MgCN2 (R-3m), +2% uniaxial strain along [0001]
functional: DD-r2SCANH
calculated VBM–CBM gap: 6.26 eV